DFT results

α-ZrNI [Pmmn] / diffusion Monte Carlo on cohesion (with LDA's fixed nodes) / DMC cohesive energy 5.76 eV per atom